LAK on r²SCAN geometries predicts that an H atom (neighbours Zn at 1.76 Å (which has 3 O), In at 1.92 Å (4 O), Zn at 1.94 Å (4 O); nearest O at 2.58 and 2.70 Å) at an O vacancy holding one H (charge +1; as H on metal; the missing O was bonded to 1 In and 2 Zn; nearest metals Zn at 1.9 Å, In at 2.0 Å, Zn at 2.0 Å, In at 3.2 Å and Zn at 3.3 Å) in amorphous In-Zn mixed oxide with a molar In-to-Zn ratio of 1:2 (remark: such values missed their lab check, which had only other elements; a learned potential made the glass) has a quadrupole coupling C_Q of ²H of -0.043 MHz and a field-gradient asymmetry η of 0.80.

ωB97M-V//ωB97X-D3(BJ) predicts that e + OsO$_2$F → O + OsOF+ + 2e (dissociative ionization, gas phase) (remark: not checked against measurements; a ground state's spin is unsure; spin-contaminated) has a thermochemical threshold energy at 0 K of 15.40 eV.

rev-vdW-DF2 predicts that the reaction MoCp(CO)2(NO)* + O* → Mo(cyclo[CCHCHCHCH])(CO)2(NO)* + OH* on Mo(321) (remark: this method puts whole depositions too far uphill) has a reaction energy (each species adsorbed separately) of 0.23 eV.

PBE0-D3(BJ)//ωB97X-D3(BJ) predicts that the reactant complex of the gas-phase protolysis Ir(EtCp)(cod) + HCOOH → Ir(HCOO)(cod) + EtCpH (singlet; EtCpH: 1-ethylcyclopentadiene, cod: 1,5-cyclooctadiene) (remark: not checked against measurements) has an enthalpy at 298 K relative to the separated reactants of -37.6 kJ/mol.

r²SCAN+rVV10 gives the reaction SiH2Cl* → SiHCl* + H* (decomposition of an adsorbed fragment; the group's H moves to a surface Si atom that is two bonds from its site, and its Si atom bonds to a surface Si atom that is two bonds from its site) at the two atoms of one dimer (Si-SiH2Cl and Si-Cl) on otherwise clean Si(001)-2×1 with an in-plane strain of −3.0% (2.22 nm² cell) (remark: not checked against measurements; a state with two lone dangling bonds may have a lower, spin-polarized form) a reaction energy of -0.77 eV.

binary-encounter-Bethe (BEB) theory on Hartree-Fock orbitals with an ωB97M-V threshold predicts that gaseous Ru(CO)3(CNMe) (name: tricarbonyl(methyl isocyanide)ruthenium) (remark: not checked against measurements; Hartree-Fock's electronic state may differ from DFT's) has a total electron-impact ionization cross section at 50 eV of 17.4 Å², a total electron-impact ionization cross section at 70 eV of 19.1 Å², a total electron-impact ionization cross section at 100 eV of 19.3 Å², a total electron-impact ionization cross section at 200 eV of 16.2 Å², a total electron-impact ionization cross section at 500 eV of 9.92 Å² and a total electron-impact ionization cross section at 1000 eV of 6.13 Å².

r²SCAN+rVV10 gives the reaction Si-N + NH3 → Si-NH2 + H-N of one molecule with one Si-N bond in amorphous-phase Si$_3$N$_4$ (at one 1.84 Å bond picked as typical, with the attacked Si bonded to 4 N, and the leaving N to 3 Si at angles of 102° and 118° to the bond) (remark: a learned potential made the glass; other bonds change too) a zero-point correction to the reaction energy (from the free gas and the empty glass) of 0.23 eV.

transition-state theory on ωB97M-V//PBE0-D3(BJ) predicts that the gas-phase reaction Zn(acac)2 + HF → ZnF(acac) + Hacac (acac: acetylacetonato) (remark: not checked against measurements; the saddle lies below the separated products; the barrier from the reactants' complex may be much higher) has a log10 of the rate per molecule in s⁻¹ under 100 Pa of the co-reactant (200 °C) of 2.5, a log10 of the rate per molecule in s⁻¹ under 100 Pa of the co-reactant (300 °C) of 2.6 and a log10 of the rate per molecule in s⁻¹ under 100 Pa of the co-reactant (400 °C) of 2.7.

rev-vdW-DF2 predicts that HCN_ads → CH_ads + N_ads on silicon-terminated TiSi$_2$(111) with the C54 structure (remark: not checked against measurements) has a reaction energy (each species adsorbed separately) of -0.82 eV.

r2SCAN meta-GGA predicts that tetragonal Pt$_2$LaSi$_2$ (No. 129) (r2SCAN structure) has a product ρλ of resistivity and mean free path (constant mean free path, along a) of 9.89 ×10⁻¹⁶ Ω m², a product ρλ of resistivity and mean free path (constant mean free path, along c) of 37.1 ×10⁻¹⁶ Ω m² and a product ρλ of resistivity and mean free path (constant mean free path, from the conductivity's mean over directions) of 13.1 ×10⁻¹⁶ Ω m².

PBE0-D3(BJ)//ωB97X-D3(BJ) predicts that gaseous InCl(NH2)2 (name: diamidochloroindium) (remark: not checked against measurements) has a vertical ionization energy of 9.21 eV, an adiabatic ionization energy of 8.79 eV, a vertical electron affinity of 0.23 eV, an adiabatic electron affinity of 1.12 eV and an anion vertical detachment energy of 2.19 eV.

LAK predicts that orthorhombic Sr$_2$LiGe$_3$ (No. 69) (r2SCAN structure, axes a < b < c) has a product ρλ of resistivity and mean free path (constant mean free path, along a) of 62.0 ×10⁻¹⁶ Ω m², a product ρλ of resistivity and mean free path (constant mean free path, along b) of 171 ×10⁻¹⁶ Ω m², a product ρλ of resistivity and mean free path (constant mean free path, along c) of 102 ×10⁻¹⁶ Ω m² and a product ρλ of resistivity and mean free path (constant mean free path, from the conductivity's mean over directions) of 94.4 ×10⁻¹⁶ Ω m².

LAK on r²SCAN geometries predicts that an O atom (bonded to 2 In and 2 Ga; 3.29 Å from the defect) at an O vacancy holding one H (charge +1; as H on metal; the missing O was bonded to 2 Ga and 1 Zn; nearest metals Ga at 1.8 Å, Ga at 2.1 Å, Zn at 2.7 Å, In at 3.6 Å and In at 3.9 Å) in InGaZnO$_4$ in a low-density amorphous state at 5.24 g/cm³ (remark: such values missed their lab check; a learned potential made the glass; the sign means little, as η is near 1) has a quadrupole coupling C_Q of ¹⁷O of 3.30 MHz.

rev-vdW-DF2 predicts that a lone Ru ad-atom directly on RuAl(110), with no layer in between (remark: the same calculation in r2SCAN+rVV10 missed its lab check on barriers; functionals disagree on its spin) has a hopping diffusion barrier in the easiest direction of 0.831 eV.

B2GP-PLYP-D3(BJ)//ωB97X-D3(BJ) predicts that the gas-phase ion-pair formation e⁻ + NsBu2 → CH3CH2CHNCH(CH3)CH2CH3⁺ + CH3⁻ + e⁻ (parent molecule: di-sec-butylaminyl radical) (remark: not checked against measurements) has a thermochemical threshold energy at 0 K of 9.11 eV.

ωB97X-D3(BJ) gives gaseous PCl3⁺ (doublet, cation of: phosphorus trichloride) a zero-point energy of 0.158 eV.

ωB97M-V//ωB97X-D3(BJ) gives the gas-phase dissociative electron attachment e⁻ + Fe(allyl)2 → Fe(allyl)⁻ + allyl (remark: not checked against measurements) a thermochemical threshold energy at 0 K of 2.34 eV.

rev-vdW-DF2 gives Ti(HF)NF2 adsorbed on N/Ti-terminated TiN(100) (remark: this method missed its lab check; a bond is so stretched that an adsorbate may be little more than its pieces; some starts fell apart, so it may be short-lived) a formation energy (against Ti(s), HF(g), NH3(g) and H2(g)) of -5.06 eV.

HSE06 on r²SCAN geometries predicts that an O atom (neighbours Ga at 1.82 Å (which has 4 O), Ga at 1.85 Å (3 O), Ga at 2.18 Å (5 O); 2.17 Å from the defect) at an O vacancy holding one H (charge 0; as H on metal; the missing O was bonded to 3 Ga; nearest metals Ga at 2.2 Å, Ga at 2.4 Å, Ga at 2.6 Å, Ga at 3.1 Å and Ga at 3.3 Å) in Ga$_2$O$_3$ with an amorphous structure (remark: a learned potential made the glass; this form is never the stable one in HSE06) has a net s spin on the atom (in its PAW sphere) of 0.006 electrons and a net p spin on the atom (in its PAW sphere) of 0.048 electrons.

r²SCAN on r²SCAN+rVV10 geometries gives a vacuum-separated ZrO$_2$ ($\bar{1}$11) slab containing 6 cation layers and constructed from the monoclinic structure (space group P21/c) (bare, doped with 2 Y for Zr and 1 O vacancy per 44 Å² cell, dopants in the middle layers) (remark: not checked against measurements) a solution energy (taking up bixbyite Y2O3 and giving off monoclinic ZrO2) of 0.708 eV per Y and a magnitude of the change on doping in the vacuum-level step of 0.40 eV.

r²SCAN+rVV10 on rev-vdW-DF2 geometries predicts that an ordered monolayer of the thiol C6H6S (R-SH → RS* + ½ H2, R = phenyl) on pristine Cu(111) (remark: not checked against measurements; without the metal adatoms that real thiolates bind; a small difference, which magnifies errors) has a reaction energy per added molecule (on going from 3.64 to 4.55 per nm², negative if favourable) of -1.3 eV and a reaction energy per added molecule (on going from 4.55 to 5.21 per nm², negative if favourable) of 0.0 eV.

transition-state theory on RPBE//r²SCAN+rVV10 gives the reaction SiH3CH3(g) → SiH2CH3* + H* (dissociative adsorption; SiH2CH3 goes to the Sb atom and H to the Si atom) at the two atoms of one dimer (bare Si and bare Sb) on unpassivated, adsorbate-free Si(001) surface, 2×1 (2.36 nm² cell) (remark: r2SCAN+rVV10 missed its lab check on barriers) a log10 of the rate of crossing the barrier in s⁻¹ (from the gas at 1 Torr, per free site, 400 °C) of -4.1, a log10 of the rate of crossing the barrier in s⁻¹ (from the gas at 1 Torr, per free site, 600 °C) of -2.7, a log10 of the rate of crossing the barrier in s⁻¹ (from the gas at 1 Torr, per free site, 800 °C) of -1.7 and a log10 of the rate of crossing the barrier in s⁻¹ (from the gas at 1 Torr, per free site, 1000 °C) of -1.0.

HSE06 hybrid DFT predicts that a Ga dangling bond (backed by two As and one O) with added H near the interface of Al2O3 on Ga-terminated GaAs(001) (0.5 Å into the GaAs from interface 2, the lower cation-terminated (001) face of GaAs against Al2O3) (remark: one site in one model; shallow levels aren't counted; a lower structure may be missing) has a stable charge across the gap of GaAs of 0.00 e.

LAK on r²SCAN geometries predicts that a Ga atom (bonded to 6 O; 3.71 Å from the defect) at an O vacancy holding one H (charge +1; as H on metal; the missing O was bonded to 3 Ga; nearest metals Ga at 1.8 Å, Ga at 2.0 Å, Ga at 2.2 Å, Ga at 3.1 Å and Zn at 3.1 Å) in non-crystalline In–Ga–Zn oxide with [In]:[Ga]:[Zn] = 1:4:1 (remark: such values missed their lab check; a learned potential made the glass) has a quadrupole coupling C_Q of ⁷¹Ga of 4.5 MHz.

HSE06 hybrid DFT predicts that a substitutional chlorine impurity (Cl_O) in an amorphous oxide of In and Zn in the atomic ratio 5:1 (Fermi level at the conduction band minimum, against ½Cl2 and ½O2) (remark: a learned potential made the glass; not checked against measurements; some sites trap no further electrons) has a standard deviation over sites of the formation energy (charge +1) of 0.25 eV.

r2SCAN meta-GGA gives a $\mathrm{F_{O}}$ center in monoclinic HfO$_2$ (charge -1, on the O site with 3 Hf at 2.04 to 2.14 Å) (remark: such values missed their lab check, which had only other elements; the frozen core may make Hf's shifts 10 to 20% too large) an initial-state Hf 4f binding-energy shift from the perfect crystal (one atom 2.2 Å from the defect's centre, the lower in value of 2 sorts there) of -0.78 eV, an initial-state Hf 4f binding-energy shift from the perfect crystal (one atom 2.2 Å from the defect's centre, the higher in value of 2 sorts there) of 0.23 eV, an initial-state Hf 4f binding-energy shift from the perfect crystal (one atom 2.3 Å from the defect's centre) of 0.03 eV, an initial-state Hf 4f binding-energy shift from the perfect crystal (one atom 3.6 Å from the defect's centre) of -0.09 eV, an initial-state Hf 4f binding-energy shift from the perfect crystal (one atom 3.9 Å from the defect's centre) of -0.28 eV and an initial-state Hf 4f binding-energy shift from the perfect crystal (one atom 4.5 Å from the defect's centre) of -0.47 eV.

DD-PBE0 on r²SCAN+rVV10 geometries predicts that perovskite CaTiO$_3$ with 1 Ti replaced by Zr in a supercell of 8 formula units (stress-free, space group P1) (remark: not checked against measurements) has a calculated band gap of 4.10 eV.

RPBE predicts that hexagonal MoP (remark: not checked against measurements) has a ballistic conductance per area (across the (0001) plane) of 0.739 ×10¹⁵ S/m², a ballistic conductance per area (across the (10-10) plane) of 0.597 ×10¹⁵ S/m², a ballistic conductance per area (across the (11-20) plane) of 0.605 ×10¹⁵ S/m², a ballistic conductance per area (across the (10-11) plane) of 0.686 ×10¹⁵ S/m² and a ballistic conductance per area (mean over all planes) of 0.661 ×10¹⁵ S/m².

r²SCAN+rVV10 gives Cr on W's site in free-standing monolayer 2H-WSe2 (remark: a lower bound, as the guest's own compounds aren't counted; not checked against measurements) a formation energy when neutral (W-rich, with Cr from bcc Cr) of 0.60 eV and a formation energy when neutral (Se-rich, with Cr from bcc Cr) of -1.02 eV.

DFT-LDA predicts that wurtzite AlN with Zn on 8.33% of the cation sites and O on 8.33% of the anion sites (stress-free, one quasi-random Al44Zn4N44O4 cell, single domain) (remark: the same calculation in r2SCAN+rVV10 missed its lab check) has a piezoelectric constant d33 of 5.9 pm/V, a piezoelectric constant d31 of -2.5 pm/V, a piezoelectric constant d15 of -3.4 pm/V and a piezoelectric constant d33,f of a clamped film (along c) of 4.39 pm/V.

r²SCAN molecular dynamics predicts that one impact of a neutral 8 eV He atom on bare W(100) surface (incident along the normal, on a line that passes 1.46 Å from W at the top and 1.59 Å from W at the top, slab at 0 K, depths below the host's highest atom, negative above it) (remark: one trajectory, not a mean) has a gain in potential energy (at 24.5 fs) of 6.34 eV, a gain in potential energy (at 28 fs) of 4.76 eV, a gain in potential energy (at 37.1 fs) of 1.60 eV, a gain in potential energy (at 44.4 fs) of 0.45 eV, a gain in potential energy (at 47.9 fs) of 0.38 eV and a gain in potential energy (at 54.9 fs) of 0.40 eV.

B2GP-PLYP-D3(BJ)//ωB97X-D3(BJ) predicts that the gas-phase dissociation SiI(NMe2)3 → SiI(NMe2)2 + NMe2 (remark: not checked against measurements) has a bond dissociation energy at 0 K of 4.08 eV.